magnesium cobalt oxide (Mg3CoO4) (Cmmm, No. 65), at T = 300 K / r2SCAN+U / frequency below which heat is carried (50%) 104 cm-1 / frequency below which heat is carried (90%) 346 cm-1
normal spinel Mg2TiO4 (Fd-3m, No. 227), at T = 600 K / r2SCAN / frequency below which heat is carried (50%) 115 cm-1 / frequency below which heat is carried (90%) 289 cm-1
Ru2ZrSn (Fm-3m), at 600 K / r2SCAN / frequency below which heat is carried (50%) 124 cm-1 / frequency below which heat is carried (90%) 193 cm-1
saltonseaite (K3NaMnCl6), at T = 300 K / r2SCAN+U+rVV10 / frequency below which heat is carried (50%) 39 cm-1 / frequency below which heat is carried (90%) 118 cm-1
perovskite CaZrS3 (Pnma), at 600 K / r2SCAN / frequency below which heat is carried (50%) 50 cm-1 / frequency below which heat is carried (90%) 159 cm-1
Br2 Fe2 O5 Sr3 (I4/mmm, No. 139), at T = 300 K / r2SCAN+U+rVV10 / frequency below which heat is carried (50%) 68 cm-1 / frequency below which heat is carried (90%) 313 cm-1
barium phosphide (BaP3) (C2/m, No. 12), at T = 300 K / r2SCAN / frequency below which heat is carried (50%) 45 cm-1 / frequency below which heat is carried (90%) 96 cm-1
CoNi7Si8 (P-1), at 300 K / r2SCAN / frequency below which heat is carried (50%) 77 cm-1 / frequency below which heat is carried (90%) 151 cm-1